1. Ge6Se7S5 [P1]: DFT-PBEsol (remark: doubtful: the cell and its end members may not have kept one structure) formation energy referenced to the Fdd2 phases of GeSe2 and GeS2 2.597 meV/atom